First-principles data

compound	space group	case	theory	result
In1 La1 Pd1 Pt1	P6_3mc	(10-10) facet, 8.0 Å film	DFT-r2SCAN	mean distance to the nearest neighbour 2.765 Å; distance between the film's outermost nuclei 6.251 Å; shortest distance between two atoms 2.663 Å
Mg1 N2 Ti1	R-3m	(11-20) facet, 13.5 Å film	DFT-HSE06	mean distance to the nearest neighbour 2.016 Å; distance between the film's outermost nuclei 11.98 Å; shortest distance between two atoms 1.896 Å
ZrSnTe4	Imma	(110) surface, 5.6 Å film	DFT-r2SCAN	mean distance to the nearest neighbour 2.803 Å; distance between the film's outermost nuclei 4.775 Å; shortest distance between two atoms 2.723 Å
α-Ga2O3	R-3c	(11-20) facet, 7.5 Å film	DFT-HSE06	mean distance to the nearest neighbour 1.880 Å; distance between the film's outermost nuclei 6.948 Å; shortest distance between two atoms 1.800 Å
HgS	Pmmn	(100) surface, 8.4 Å film	DFT-r2SCAN	mean distance to the nearest neighbour 2.492 Å; distance between the film's outermost nuclei 6.867 Å; shortest distance between two atoms 2.463 Å
TiIrCoAl	P4mm	(110) surface, 6.4 Å film	DFT-r2SCAN	mean distance to the nearest neighbour 2.493 Å; distance between the film's outermost nuclei 4.483 Å; shortest distance between two atoms 2.371 Å
Sn1 V5	Cmmm	(100) facet, 4.3 Å film	DFT-r2SCAN	mean distance to the nearest neighbour 2.482 Å; distance between the film's outermost nuclei 2.956 Å; shortest distance between two atoms 2.399 Å
Al3 Co1 Sn2 Y3	P-62m	(10-10) facet, 12.4 Å film	DFT-r2SCAN	mean distance to the nearest neighbour 2.735 Å; distance between the film's outermost nuclei 10.81 Å; shortest distance between two atoms 2.602 Å
Gd2BiO2	I4/mmm	(100) surface, 5.8 Å film	DFT-PBEsol	mean distance to the nearest neighbour 2.354 Å; distance between the film's outermost nuclei 3.974 Å; shortest distance between two atoms 2.133 Å
Sr2In3Bi2	C2/m	(110) surface, 9.5 Å film	DFT-PBEsol	mean distance to the nearest neighbour 3.095 Å; distance between the film's outermost nuclei 7.690 Å; shortest distance between two atoms 2.934 Å
PtGaSi	P4/nmm	(100) surface, 10.3 Å film	DFT-r2SCAN	mean distance to the nearest neighbour 2.471 Å; distance between the film's outermost nuclei 8.256 Å; shortest distance between two atoms 2.374 Å
Au1 Pt3 Zn4	P4/mmm	(110) facet, 10.1 Å film	DFT-r2SCAN	mean distance to the nearest neighbour 2.630 Å; distance between the film's outermost nuclei 8.359 Å; shortest distance between two atoms 2.551 Å
Ag1 Te6 Ti3	R-3	(10-10) facet, 7.6 Å film	DFT-PBEsol	mean distance to the nearest neighbour 2.632 Å; distance between the film's outermost nuclei 6.862 Å; shortest distance between two atoms 2.561 Å
Br6 Ge1 Tl1 Y1	-	slab model of the (11-20) surface, about 14 Å thick (on the ordered crystal's own axes), with I for the outermost Br	DFT-PBEsol	mean distance to the nearest neighbour 2.763 Å; height between the outermost atoms 13.95 Å; distance from a replaced site to the nearest atom of the rest of the film 2.704 Å
Ge1 Nb1 Ni1	I4/mmm	(001) facet, 19.3 Å film	DFT-r2SCAN	mean distance to the nearest neighbour 2.499 Å; distance between the film's outermost nuclei 16.87 Å; shortest distance between two atoms 2.399 Å
Sb2SeTe2	P21/m	sheet, 3 layers	HSE06+D3	mean distance to the nearest neighbour 2.827 Å; height between the outermost atoms 27.92 Å; mean spacing of the layers 10.19 Å